Co3Fe3Mn2 (space group R-3m, rhombohedral) / PET-OMat-S (machine-learned potential) / Hill-averaged shear modulus GH: 85.40 GPa / isotropic Young's modulus in the Voigt–Reuss–Hill (VRH) scheme: 217.7 GPa / elastic modulus C11: 294.2 GPa / elastic modulus C12: 104.7 GPa / elastic modulus C13: 88.63 GPa / elastic modulus C33: 297.9 GPa
ZnHgS2 (space group P-4m2) / PET-OMat-S (machine-learned potential) / excess enthalpy over a mechanical mixture of F-43m HgS and F-43m ZnS: 18.79 meV atom⁻¹